{"formula": "hydroxylated (-111) surface of monoclinic ZrO2 with 4.5 bridging OH groups per nm²", "case": "Cl atom (bonded to Cl, and to Zr of the surface; accepting an H bond from O) of intact adsorbed Cl2, adsorbate coverage of 0.75 per nm²", "xc": "HSE06 ΔSCF on r2SCAN+rVV10 geometries", "remark": "its lab check passed, but had no case like this; at best metastable, as a reacted form is lower; a bond of the surface opens; less sure, as electrons probably drifted into a level that the hole pulls down", "Cl 2p3/2 core ionization energy (relative to the vacuum level of the surface with no adsorbate, calibrated using one experimental peak) [eV]": 203.35}
{"formula": "clean Ir(111) surface", "case": "Cl atom (bonded to Ir of the surface; one of 4 alike) of intact adsorbed SnCl4, adsorbate coverage of 0.98 per nm²", "xc": "PBEsol ΔSCF on r2SCAN+rVV10 geometries", "remark": "its lab check passed, but had no case like this; partly dissociated, with a bond stretched by over 18%; at best metastable, as a reacted form is lower", "BE(Cl 2p3/2) relative to the Fermi edge with single-line experimental calibration [eV]": 197.63}
{"formula": "clean (10-10) surface of wurtzite ZnO", "case": "Cl atom (in Cl3Si; bonded to Si, and to Zn of the surface; Cl-Si 2.17 Å, Cl-surface Zn 2.42 Å) of the adsorbed product of the step Si2Cl6 → SiCl3* + SiCl3* (SiCl3 = trichlorosilyl), adsorbate coverage of 0.75 per nm²", "xc": "r2SCAN ΔSCF on r2SCAN+rVV10 geometries", "remark": "its lab check passed, but had no case like this; the product may have lower forms", "Cl 2p3/2 core ionization energy (relative to the vacuum level of the surface with no adsorbate, calibrated using one experimental peak) [eV]": 204.86}
{"formula": "amorphous HfO2 with 6.7 OH groups/nm²", "case": "Cl atom (bonded to Si; one of 3 alike) of intact adsorbed Si2Cl6, adsorbate coverage of 0.84 per nm²", "xc": "HSE06 ΔSCF on r2SCAN+rVV10 geometries", "remark": "its lab check passed, but had no case like this; one small patch, and a learned potential made the glass; at best metastable, as a reacted form is lower", "Cl 2p3/2 core ionization energy (relative to the vacuum level of the surface with no adsorbate, calibrated using one experimental peak) [eV]": 203.89}
{"formula": "clean W(110) surface", "case": "Cl atom (in Cl2Nb; bonded to Nb, and to W of the surface; one of 2 alike) of reacted NbCl5 (split into Cl2Nb (on W) and 3 × Cl (on W)), adsorbate coverage of 0.88 per nm²", "xc": "r2SCAN ΔSCF on r2SCAN+rVV10 geometries", "remark": "its lab check passed, but had no case like this; other products may be lower", "BE(Cl 2p3/2) relative to the Fermi edge with single-line experimental calibration [eV]": 199.09}
{"formula": "bare hexagonal La2O3(0001) surface", "case": "Cl atom (bonded to 3 La of the surface) of reacted SiMe3Cl (split into C3H9Si (on O) and Cl (on La)), adsorbate coverage of 0.83 per nm²", "xc": "HSE06 ΔSCF on r2SCAN+rVV10 geometries", "remark": "its lab check passed, but had no case like this; other products may be lower; a little less sure, as it converged slowly", "Cl 2p3/2 core ionization energy (relative to the vacuum level of the surface with no adsorbate, calibrated using one experimental peak) [eV]": 202.37}
{"formula": "clean bixbyite In2O3(111) surface", "case": "Cl atom (in Cl3Zr; bonded to Zr, and to In of the surface; one of 2 alike) of reacted ZrCl4 (split into Cl3Zr (on In and O) and Cl (on In)), adsorbate coverage of 0.56 per nm²", "xc": "PBEsol ΔSCF on r2SCAN+rVV10 geometries", "remark": "its lab check passed, but had no case like this; other products may be lower", "Cl 2p3/2 core ionization energy (relative to the vacuum level of the surface with no adsorbate, calibrated using one experimental peak) [eV]": 203.80}
{"formula": "Ge(100)-(2×1), with one H on each dimer atom", "case": "Cl atom (in ClFH; bonded to H and F) of reacted ClF3 (split into ClF (on H) and 2 × F (on Ge)), coverage 0.78 per nm²", "xc": "HSE06 ΔSCF on r2SCAN+rVV10 geometries", "remark": "other products may be lower; less sure, as electrons probably drifted into a level that the hole pulls down", "Cl 2p3/2 core ionization energy (relative to the vacuum level of the surface with no adsorbate, calibrated using one experimental peak) [eV]": 204.07}
{"formula": "zinc-blende ZnS(110) with one H2S per top-layer Zn, one third dissociated to SH + H", "case": "Cl atom (in Cl3Ti; bonded to Ti; one of 3 alike) of the adsorbed product of the step S-H* + TiCl4 → S-TiCl3* + HCl, adsorbate coverage of 0.82 per nm²", "xc": "PBEsol ΔSCF on r2SCAN+rVV10 geometries", "remark": "its lab check passed, but had no case like this; the surface is metastable, as it has a lower form; the product may have lower forms", "Cl 2p3/2 core ionization energy (relative to the vacuum level of the surface with no adsorbate, calibrated using one experimental peak) [eV]": 203.86}
{"formula": "pristine (010) facet of β-phase Ga2O3", "case": "Cl atom (bonded to O of the surface) of reacted Cl2 (split into Cl (on O) and Cl (on Ga)), adsorbate coverage of 0.73 per nm²", "xc": "PBEsol ΔSCF on r2SCAN+rVV10 geometries", "remark": "its lab check passed, but had no case like this; the surface is metastable, as it has a lower form; other products may be lower; less sure, as electrons probably drifted into a level that the hole pulls down", "Cl 2p3/2 core ionization energy (relative to the vacuum level of the surface with no adsorbate, calibrated using one experimental peak) [eV]": 207.12}
{"formula": "clean (10-10)-oriented GaN surface", "case": "Cl atom (bonded to Ga of the surface) of reacted AlCl3 (split into AlCl2 (on Ga and N) and Cl (on Ga)), adsorbate coverage of 1.01 per nm²", "xc": "PBEsol ΔSCF on r2SCAN+rVV10 geometries", "remark": "its lab check passed, but had no case like this; other products may be lower", "Cl 2p3/2 core ionization energy (relative to the vacuum level of the surface with no adsorbate, calibrated using one experimental peak) [eV]": 203.13}
{"formula": "hydroxyl-terminated α-Al2O3(0001) at a bridging OH coverage of 15.3 nm⁻²", "case": "Cl atom (bonded to Sn; accepting 2 H bonds from O; one of 2 alike) of intact adsorbed SnCl2, adsorbate coverage of 0.73 per nm²", "xc": "PBEsol ΔSCF on r2SCAN+rVV10 geometries", "remark": "its lab check passed, but had no case like this", "Cl 2p3/2 core ionization energy (relative to the vacuum level of the surface with no adsorbate, calibrated using one experimental peak) [eV]": 202.26}
{"formula": "clean (110)-oriented InP surface", "case": "Cl atom (in ClH2Si; bonded to Si) of reacted SiH2Cl2 (split into ClH2Si (on P) and Cl (on In)), adsorbate coverage of 0.68 per nm²", "xc": "HSE06 ΔSCF on r2SCAN+rVV10 geometries", "remark": "its lab check passed, but had no case like this; other products may be lower", "Cl 2p3/2 core ionization energy (relative to the vacuum level of the surface with no adsorbate, calibrated using one experimental peak) [eV]": 204.86}
{"formula": "Ru(0001)-(2×2) with 0.25 ML of O in hcp sites", "case": "Cl atom (bonded to Ga, and to Ru of the surface) of intact adsorbed GaCl3, adsorbate coverage of 0.99 per nm²", "xc": "PBEsol ΔSCF on r2SCAN+rVV10 geometries", "remark": "its lab check passed, but had no case like this; at best metastable, as a reacted form is lower", "BE(Cl 2p3/2) relative to the Fermi edge with single-line experimental calibration [eV]": 198.80}
{"formula": "bare Ta(110)", "case": "Cl atom (bonded to 3 Ta of the surface) of reacted TaCl5 (split into Cl3Ta (on Ta) and 2 × Cl (on Ta)), coverage 0.81 per nm²", "xc": "PBEsol ΔSCF on r2SCAN+rVV10 geometries", "remark": "its lab check passed, but had no case like this; other products may be lower", "BE(Cl 2p3/2) relative to the Fermi edge with single-line experimental calibration [eV]": 199.73}
{"formula": "(0001) face of beta-Si3N4 with surface densities of 6.0 nm⁻² F and 6.0 nm⁻² NH", "case": "Cl atom (bonded to Ta; Cl-Ta 2.30 Å; one of 4 alike) of intact adsorbed TaCl5, adsorbate coverage of 0.67 per nm²", "xc": "HSE06 ΔSCF on r2SCAN+rVV10 geometries", "remark": "its lab check passed, but had no case like this", "Cl 2p3/2 core ionization energy (relative to the vacuum level of the surface with no adsorbate, calibrated using one experimental peak) [eV]": 204.61}